First-principles data

Within r²SCAN on HSE06 geometries, the complex formed by oxygen at the nitrogen position and silicon at the boron position in c-boron nitride (charge +1, spin 1/2, about Cs symmetry, nucleus: B with 3 N at 1.51 to 1.56 Å, with the most spin) (remark: this charge is never the stable one; in a test radical the isotropic part was over 25% off the all-electron value) is found to have an isotropic ¹¹B hyperfine coupling constant of 120 MHz and an axial part b of the boron-11 hyperfine tensor (where A∥ = a + 2b) of 29.1 MHz.
B on Ga's site next to a vacancy of Ga in zinc-blende GaAs [F-43m] (charge -1, spin 1, about Cs symmetry, nucleus: B with 4 As at 2.12 to 2.16 Å, part of the defect, 2.12 Å from the atom with the most spin) was studied in PBEsol on HSE06 geometries, where its isotropic ¹¹B hyperfine coupling constant equals -1.29 MHz, its axial part b of the boron-11 hyperfine tensor (where A∥ = a + 2b) equals 0.47 MHz, its boron-11 quadrupole coupling constant (QCC) equals -0.34 MHz and its atomic spin population (Voronoi partitioning) equals 0.015 electrons.
Within PBEsol on HSE06 geometries, the complex formed by aluminum at the silicon position and boron at the silicon position in 4H-silicon carbide [#186] (4H polytype, charge -1, spin 1/2, on the hexagonal site of Si and the quasi-cubic site of Si, about Cs symmetry, nucleus: B with 3 C at 1.60 to 1.66 Å, part of the defect, 2.5 Å from the atom with the most spin) is found to have an isotropic ¹¹B hyperfine coupling constant of 3.80 MHz, an axial part b of the boron-11 hyperfine tensor (where A∥ = a + 2b) of 0.63 MHz, a boron-11 quadrupole coupling constant (QCC) of 3.45 MHz and an atomic spin population (Voronoi partitioning) of 0.011 electrons.
B on Mg's site next to Ti on Mg's site in MgO [Fm-3m] (charge +1, spin 1, about C1 symmetry, nucleus: B with 3 O at 1.39 to 1.40 Å and 3 Mg at 2.40 to 2.46 Å, part of the defect, 3.13 Å from the atom with the most spin) was studied in DD-PBE0 on HSE06 geometries, where its isotropic ¹¹B hyperfine coupling constant equals 6.36 MHz, its axial part b of the boron-11 hyperfine tensor (where A∥ = a + 2b) equals 0.87 MHz, its boron-11 quadrupole coupling constant (QCC) equals 3.60 MHz and its atomic spin population (Voronoi partitioning) equals 0.010 electrons.